Calculated properties

In6P2As3Sb in P1, neutral P vacancy (site 2 of 2), 24-atom cell, from the pure elements; r²SCAN+D3(BJ); formation energy 2.6 eV
Ba1 Ga2 Pd3 in P6/mmm, #191, $\mathrm{Al_{Ga}}$, 1 in 12; HSE06; density of states within about 0.4 eV of the Fermi level 0.247 states/eV per atom
As1 In3 Sb2 in C2/m, #12; r2SCAN; density of states within about 0.4 eV of the Fermi level 0.346 states/eV per atom
Hf2Co6B in Fm-3m; r2SCAN; lattice constant a 7.485 Å; density 11.43 g/cm³; mean distance to the nearest neighbour 2.105 Å; shortest distance between two atoms 1.949 Å
Au4CuInSn6 in R3, Pt substituting for Au (site 1 of 4), 1 in 8; SOGGA11 (remark: doubtful: it includes the strain energy of another functional's geometry); substitution energy -0.9 eV
AsSeCl in C2/m, sheet, 3 layers; HSE12; calculated band gap 1.9 eV
Al7 Ni1 Ru6 in R-3, #148, $\mathrm{Hg_{Al}}$ (next to 2 Ni and 6 Ru), 1 in 14; PET-MAD-S 1.6 (machine-learned potential); substitution energy 3.5 eV
VFe6Ga in P4/mmm, Al substituting for Ga, 1 in 4; r²SCAN+rVV10 (remark: doubtful); density of states within about 0.4 eV of the Fermi level 0.601 states/eV per atom; spin polarisation near the Fermi level -27.47 %; net spin moment of the cell 51.53 μB; largest spin moment on one atom 2.701 μB